DFT results

1. Ba2GeSe2S2 [P21/m], electrons: r2SCAN+SOC Seebeck coefficient at 600 K and a carrier concentration of 1e+18 cm⁻³ -570 μV/K, Seebeck coefficient at 600 K and a carrier concentration of 1e+19 cm⁻³ -374 μV/K, Seebeck coefficient at 600 K and a carrier concentration of 1e+20 cm⁻³ -194 μV/K, Seebeck coefficient at 600 K and a carrier concentration of 1e+21 cm⁻³ -67 μV/K
2. SnO [Pbcm], holes: HSE06+SOC Seebeck coefficient at 600 K and a carrier concentration of 1e+18 cm⁻³ 754 μV/K, Seebeck coefficient at 600 K and a carrier concentration of 1e+19 cm⁻³ 556 μV/K, Seebeck coefficient at 600 K and a carrier concentration of 1e+20 cm⁻³ 358 μV/K, Seebeck coefficient at 600 K and a carrier concentration of 1e+21 cm⁻³ 165 μV/K
3. tetragonal Al2BiSb [#122], electrons: r2SCAN+SOC (remark: The undoped crystal's own electrons and holes change the coefficient by 10 μV/K or more up to 10¹⁸ per cm³ at 900 K, and the second set's often at heavier doping and lower temperature too. Those values hang on the gap, and on giving electrons and holes the same relaxation time. r2SCAN usually makes a gap too narrow. HSE06 gives these bands a gap of 0.86 eV) Seebeck coefficient at 600 K and a carrier concentration of 1e+18 cm⁻³ -526 μV/K, Seebeck coefficient at 600 K and a carrier concentration of 1e+19 cm⁻³ -351 μV/K, Seebeck coefficient at 600 K and a carrier concentration of 1e+20 cm⁻³ -206 μV/K, Seebeck coefficient at 600 K and a carrier concentration of 1e+21 cm⁻³ -84 μV/K
4. rhombohedral AgBS2 [#161], holes: HSE06+SOC Seebeck coefficient at 600 K and a carrier concentration of 1e+18 cm⁻³ 683 μV/K, Seebeck coefficient at 600 K and a carrier concentration of 1e+19 cm⁻³ 485 μV/K, Seebeck coefficient at 600 K and a carrier concentration of 1e+20 cm⁻³ 287 μV/K, Seebeck coefficient at 600 K and a carrier concentration of 1e+21 cm⁻³ 101 μV/K